RPBE gives rock-salt LaSb (space group Fm-3m) a density of states within about 0.2 eV of the Fermi level of 0.116 states/eV per atom. PBE gives Na2VAlO4 (space group C2/m) (spins ferromagnetic) a magnetic moment of 0.25 μB per atom. SCAN predicts that Sr2ZrIrO6 (space group P4/mmm) (remark: doubtful) has a density of states within about 0.2 eV of the Fermi level of 0.256 states/eV per atom and a largest spin moment on one atom of 0.667 μB. MACE-MPA-0 (machine-learned potential) gives AuCuAl4 (space group I422) (+1% uniaxial strain along [001]) an energy relative to the unstrained cell of 0.728 meV/atom and a uniaxial stress, positive in tension of 1.392 GPa. PBE gives Pr2Fe12P7 (space group P-6) a formation energy of -0.66 eV per atom. vdW-DF-cx predicts that black As has a density of states within about 0.2 eV of the Fermi level of 0.048 states/eV per atom. PBE predicts that Fe5SiC2 (space group Fmm2) has a magnetic moment of 0.29 μB per atom. PBE predicts that ScGaN2 (space group R-3m) (+0.5% (10-10) biaxial strain) has a computed smallest direct gap of 2.587 eV. PBE predicts that In2MnSnTe4 (space group I-42m) ((001) plane strained biaxially by +1.6%, remaining dimensions unchanged) has a largest spin moment on one atom of 3.969 μB. SevenNet-l3i5 (machine-learned potential) gives Na2ClF (space group P4/mmm) a volume of 19.1 Å³ per atom. PBEsol gives InBSb2 (space group P3m1) a density of 6.058 g/cm³, a mean distance to the nearest neighbour of 2.429 Å, a lattice constant a of 4.042 Å, a lattice constant c of 7.153 Å and a mean distance from the B site to its 4 nearest neighbours of 2.390 Å. PBEsol gives TiTaO4 (space group Cmmm) a density of 7.317 g/cm³, a mean distance to the nearest neighbour of 1.996 Å, a lattice constant a of 6.612 Å, a lattice constant b of 6.742 Å, a lattice constant c of 2.981 Å and a mean distance from the Ta site to its 6 nearest neighbours of 2.010 Å. PET-MAD-S 1.6 (machine-learned potential) predicts that TiMoN2 (space group Pmm2) has a shear modulus (Hill average) of 191.2 GPa, a Young's modulus (Hill average) of 457.3 GPa, a Poisson's ratio (Hill average) of 0.196, a longitudinal speed of sound in a polycrystal of 8.344 km/s, a transverse speed of sound in a polycrystal of 5.131 km/s and an elastic Debye temperature of 787.1 K. PBEsol gives Ce2NiSi3 (space group P-6m2) (uniaxial ε_[11-20] = +3%, ε_⊥ = 0) a density of states within about 0.2 eV of the Fermi level of 1.073 states/eV per atom, an energy relative to the unstrained cell of 9.101 meV/atom and a uniaxial stress, positive in tension of 5.405 GPa. PBE predicts that Ti2PdSi3 (space group C222) has a density of 5.383 g/cm³, a mean distance to the nearest neighbour of 2.571 Å, a lattice constant a of 4.827 Å, a lattice constant b of 8.305 Å, a lattice constant c of 8.815 Å and a mean distance from the Pd site to its 10 nearest neighbours of 2.722 Å. PBEsol gives cubic perovskite BaTiO3 a computed band gap of 1.82 eV. As measured, it has a band gap of 3.41 eV (thermal gap from high-temperature equilibrium conductivity (above 600 C), conductivity minimum vs PO2). PBE gives In4GaAs2Sb3 (space group R3m) (+1% (001) biaxial strain) a strain normal to the (001) plane of -0.519 %. rev-vdW-DF2 gives MoReS4 (space group P-6m2) a formation energy of -0.71 eV per atom. rev-vdW-DF2 predicts that Ge2SbGaTe5 (space group P3m1) (-0.5% (0001) biaxial strain) has a volume of 28.2 Å³ per atom. PBEsol gives SnSi3CGe3 (space group Cm) ((100) plane strained biaxially by +1.5%, remaining dimensions unchanged) a mean distance to the nearest neighbour of 2.204 Å, a shortest distance from Sn to its first shell of neighbours of 2.323 Å and a longest distance from Sn to its first shell of neighbours of 2.323 Å. PBEsol gives Hf3Zr2B4N (space group R3m) (fixed Hf3Zr2C4N cell) a density of states within about 0.2 eV of the Fermi level of 0.346 states/eV per atom. PBEsol gives Ti4Si3Ge (space group Pmmm) (+1% (010) biaxial strain) (remark: doubtful) an energy relative to the unstrained cell of 1.744 meV/atom. PET-OMat-S (machine-learned potential) predicts that Si2CGe (space group P-4m2) (+2% biaxial strain in the (001) plane) has a volume of 15.7 Å³ per atom. PBE gives HfCuGe (space group I4/mmm) (remark: doubtful: it includes the strain energy of another functional's geometry) a formation energy of -0.49 eV per atom.